DFT results

formula  space group  system  method  remark  result
amorphous ternary oxide containing indium and gallium in a mole ratio of 1 to 1  -  In atom (bonded to 5 O; 3.76 Å from the defect) at an O vacancy holding two H (charge +2; as one H on metal and a hydroxyl; the missing O was bonded to 1 In and 2 Ga; nearest metals Ga at 1.8 Å, Ga at 1.9 Å, In at 2.4 Å, Ga at 3.4 Å and In at 3.8 Å)  DFT-r2SCAN  not checked against measurements; a learned potential made the glass; without the cell's charged background, about 0.2 eV higher per unit of positive charge; with the core hole its sign may differ  initial-state In 1s binding energy relative to the average for indium in the defect-free film 0.49 eV; In 1s binding energy shift in the initial-state approximation, relative to the same atom without the defect 0.06 eV
gaseous GeH2(SMe2)  -  name: (dimethyl sulfide)dihydridogermanium  B2GP-PLYP-D3(BJ)//ωB97X-D3(BJ)  not checked against measurements  vertical ionization energy 7.82 eV; first adiabatic ionization energy 7.14 eV; adiabatic EA (anion relaxes to weakly associated fragments) 0.28 eV; vertical detachment energy of the anion (weakly bound fragments) 1.31 eV
gaseous BCl3(PMe3)  -  name: trichloro(trimethylphosphine)boron  PBE0-D3(BJ)//ωB97X-D3(BJ)  not checked against measurements; the ion is at best metastable  vertical detachment energy of the anion (weakly bound fragments) 2.02 eV
an isolated pair of neutral As and Os atoms  -  lowest electronic state found, head-on collision, by centre-of-mass energy  scalar-relativistic ωB97M-V  not checked against measurements; lacks spin-orbit coupling, which matters here  apsis of the collision at 1 eV 1.757 angstrom; apsis of the collision at 3 eV 1.696 angstrom; apsis of the collision at 10 eV 1.569 angstrom; apsis of the collision at 30 eV 1.389 angstrom; apsis of the collision at 100 eV 1.141 angstrom; apsis of the collision at 300 eV 0.906 angstrom
bilayer of WSSe (S-W-Se from the bottom) on MoSe2 sliding from AbA BaB to AbA CbC stacking  -  bottom-up stacking notation, uppercase anions, strained into a commensurate 1×1 cell  optB86b-vdW  not checked against measurements  lattice const. 3.259 angstrom; Δ(V_vac,top − V_vac,bottom) -14.7 mV; 2D ferroelectric polarization (half the magnitude of the out-of-plane dipole change per area on switching) 0.065 pC/m
gas-phase Fe(CO)₄⁺ production via e⁻ + Fe(CO)₄(PH₃) → Fe(CO)₄⁺ + PH₃ + 2e⁻  -  -  B2GP-PLYP-D3(BJ)//ωB97X-D3(BJ)  not checked against measurements; the double hybrid and the other functionals disagree; a ground state's spin is unsure  minimum energy thermochemically required for the reaction at 0 K 10.78 eV
amorphous ternary oxide containing indium and gallium in a mole ratio of 1 to 2  -  In atom (bonded to 6 O; 3.96 Å from the defect) at an O vacancy holding one H (charge -1; as H on metal; the missing O was bonded to 1 In and 3 Ga; nearest metals In at 2.0 Å, Ga at 2.1 Å, Ga at 2.2 Å, Ga at 2.4 Å and Ga at 3.2 Å)  LAK on r2SCAN geometries  such values missed their lab check, which had only other elements; a learned potential made the glass; metals trap two of the electrons, and in HSE06 such forms are almost never as stable as charge +1; the sign means little, as η is near 1  ¹¹⁵In C_Q 212 MHz
Rh₃Si₄  Pnma  -  rev-vdW-DF2  -  maximum phonon frequency without non-analytical term correction (NAC) 451 cm^-1; ZPE 0.047 eV atom⁻¹; S_vib at 298 K per mole of formula units 171.7 J/(mol K)
CuAu-I Ga₀.₅Al₀.₅As  -  Mo at the Ga position, ordered alloy  DFT-r2SCAN  -  Q_Bader(Mo), q = +1 0.96 e
Si₂(ads) on Al₃Sc(111) with Al/Sc termination  -  -  rev-vdW-DF2  -  net Bader charge of the adsorbate -1.89 e; work function change upon adsorption at one adsorbate per 1.16 nm² 0.24 eV; largest harmonic frequency of the adsorbed species 382 cm^-1
β-Si₃N₄(0001) surface with 6.0 NH₂ and 6.0 NH groups per nm²  -  Hf atom (in C12H30HfN3; bonded to 3 N, and to 2 N of the surface) of the adsorbed product of the step N-H* + Hf(NEt2)4 → N-Hf(NEt2)3* + HNEt2, adsorption density 0.67 nm⁻²  r2SCAN on r2SCAN+rVV10 geometries  the product may have lower forms  Bader effective charge of hafnium in the ground state 2.39 e; Bader charge of Hf with the core hole (hole charge included) 2.37 e; Bader electrons gained by the adsorbate upon core-hole creation (overestimates the charge transfer) 0.31
clean copper (111) surface  -  bis(cyclopentadienyl)cobalt adsorbed on a full inhibitor layer of acetylacetone (enol) (bound by Hacac → C5H7O2* + ½ H2; 2.7 per nm²), 1.48 nm² periodic slab model  rev-vdW-DF2//r2SCAN+rVV10  not checked against measurements; the inhibitors move aside, over an unknown barrier  E_ads of the molecule (negative = bound) -0.66 eV
non-crystalline In–Ga–Zn oxide with [In]:[Ga]:[Zn] = 3:1:2  -  O atom (bonded to 2 In and 1 Zn; 3.06 Å from the defect) at interstitial H (charge -1; as a hydroxyl; nearest metals Ga at 2.5 Å, In at 2.8 Å, Zn at 2.8 Å, Zn at 3.2 Å and Ga at 3.3 Å)  LAK on r2SCAN geometries  such values missed their lab check; a learned potential made the glass; it may ionize in a larger cell; metals trap two of the electrons, and in HSE06 such forms are almost never as stable as charge +1  ¹⁷O quadrupole coupling C_Q (eQV_zz/h) -4.59 MHz
the reaction H2* → 2 H* on Si-terminated hexagonal MoSi2(10-11)  -  -  r2SCAN+rVV10//rev-vdW-DF2  not checked against measurements  energy change of the surface reaction, each species adsorbed on its own -1.06 eV
ordered In₀.₁₂₅Al₀.₈₇₅N  Cm  Ti at the In position, ordered alloy  DFT-HSE06  a further charge may be stable; this method missed its lab check  most positive thermodynamically stable charge state 1 e; lowest stable charge state q 0.00 e
pristine Mo(110) against hydroxylated m-ZrO₂(1̄11) carrying 4.5 μ-OH per nm²  -  initial uptake of bis(cyclopentadienyl)dihydridomolybdenum with no inhibitor, precursor partial pressure 10 Pa  transition-state theory on r2SCAN+rVV10 (no better than guessing on published processes)  this method missed its lab check on sticking probabilities; first steps on ideal surfaces, not a film's selectivity; this approach missed its lab check on selectivity; uptake on Mo(110) may be too high  log10 of the relative uptake rate on Mo(110) versus ZrO₂ at 150 °C 11.1; log10 of the relative uptake rate on Mo(110) versus ZrO₂ at 250 °C 9.9; log10 of the relative uptake rate on Mo(110) versus ZrO₂ at 350 °C 9.1
low-density amorphous InGaZnO₄ (5.53 g/cm³)  -  O atom (bonded to 1 In, 1 Ga and 1 Zn; 3.09 Å from the defect) at an O vacancy holding one H (charge -1; as H on metal; the missing O was bonded to 1 Ga and 3 Zn; nearest metals Zn at 2.0 Å, Ga at 2.2 Å, Zn at 2.5 Å, Zn at 2.5 Å and Zn at 2.7 Å)  HSE06 on r2SCAN geometries  such values missed their lab check; a learned potential made the glass; it may ionize in a larger cell; metals trap two of the electrons, and in HSE06 such forms are almost never as stable as charge +1  ¹⁷O quadrupole coupling C_Q (eQV_zz/h) 5.13 MHz
the aqueous equilibrium [Ga(OH)3(H2O)2] ⇌ [Ga(OH)4]⁻ + H2O + H⁺  -  -  LC-ωPBE-D3(BJ)/SMD//B3LYP-D4 with no outer waters and a literature proton hydration energy  the same calculation in ωB97M-V/SMD missed its lab check; the method's mean absolute error on like measurements is 4.1 log units  acidity constant pK_a at 25 °C 2.6
gas-phase Mg(NH₂)⁺ production via e⁻ + Mg(NH₂)₂ → Mg(NH₂)⁺ + NH₂ + 2e⁻  -  -  ωB97M-V//ωB97X-D3(BJ)  not checked against measurements  minimum energy thermochemically required for the reaction at 0 K 10.66 eV
cadmium telluride  F4̄3m  Cd-site Ca at the (111) ISF, in the q = 0 charge state  DFT-r2SCAN  not checked against measurements  segregation energy at the site closest to the fault plane (negative = bound) -0.041 eV; change in fault energy per 1% of sites, estimated for a dilute random solid solution -0.6 mJ/m²
In₂O₃ (amorphous)  -  In atom (bonded to 6 O; 3.67 Å from the defect) at interstitial H (charge -1; as a hydroxyl; nearest metals In at 2.2 Å, In at 2.4 Å, In at 2.5 Å, In at 3.0 Å and In at 3.4 Å)  HSE06 on r2SCAN geometries  such values missed their lab check, which had only other elements; a learned potential made the glass; it may ionize in a larger cell; metals trap two of the electrons, and in HSE06 such forms are almost never as stable as charge +1  ¹¹⁵In C_Q -197 MHz
SnH₃ + F⁺ + 2e⁻ channel in the electron ionization of gas-phase SnH₃F  -  -  CCSD(T)//ωB97X-D3(BJ)  not checked against measurements  minimum energy thermochemically required for the reaction at 0 K 22.37 eV
ZrGeSb  P4/nmm  r²SCAN geometry  HSE06 + Boltzmann transport with a constant mean free path  the same calculation in r2SCAN missed its lab check; a component's sign depends on the scattering that is assumed; so anisotropic that a polycrystal's value can lie far from the mean  ordinary Hall effect (OHE) coefficient in a weak a-axis magnetic field at 295 K (negative for electrons) 3.70 ×10⁻¹⁰ m³/C; ordinary weak-field Hall coefficient at 295 K with the field along the c axis (negative for electron-like carriers) 3.93 ×10⁻¹⁰ m³/C; low-field ordinary Hall constant at 295 K, averaged over field directions (positive if hole-like) 3.78 ×10⁻¹⁰ m³/C
anatase-type TiO₂ with Ce occupying 3 of the Ti sites in 8 formula units  -  P1, one SQS, σij = 0, ideal anatase frame with a ≤ b  DFT-PBEsol  not checked against measurements; the anatase cell is probably only metastable; the anatase cell is partly reconstructed; functionals give different forms of the anatase cell  a-axis length 3.982 angstrom; lattice constant b 4.001 angstrom; c-axis length 10.295 angstrom; volume per formula unit 40.98 Å3; maximum deviation from 90° of the angles between lattice vectors 2.1 deg